{"compound": "MnN5Zr3", "space_group": "C2/m", "method": "r2SCAN", "remark": "the magnetic order is undecided", "magnetic moment [μB/atom]": 0.08}
{"compound": "FeLa2N7SiSr2Ti3", "space_group": "P21/m", "method": "r2SCAN", "bulk modulus [GPa]": 119}
{"compound": "AuCaFO", "space_group": "R3m", "method": "r2SCAN", "formation energy [eV/atom]": -2.23}
{"compound": "ordered Mg0.5Zn0.5Se", "space_group": "P3m1", "method": "HSE06", "magnetic moment [μB/atom]": 0.00}
{"compound": "In3La2Li", "space_group": "Fmmm", "method": "r2SCAN", "density [g/cm³]": 6.23, "energy above competing phases [meV/atom]": 14, "cohesive energy [eV/atom]": 3.37, "states at Fermi level [per eV per atom]": 0.52}
{"compound": "Cs2CoO3", "space_group": "Cmcm", "method": "HSE06", "volume [Å³/atom]": 22.7}
{"compound": "Cu2S4Zn3", "space_group": "Cm", "method": "r2SCAN+rVV10", "density [g/cm³]": 4.49, "energy above competing phases [meV/atom]": 57, "cohesive energy [eV/atom]": 3.51}
{"compound": "Cs4GeH4N2O3", "space_group": "P21/c", "method": "HSE06", "theoretical least direct gap [eV]": 3.80}